[r2SCAN] CrFe2S4 (space group #8) (remark: doubtful: the cells may be in different spin or electronic states, so their differences needn't come from the stated change): average Cr-site bond length (9 nearest neighbors) = 2.678 Å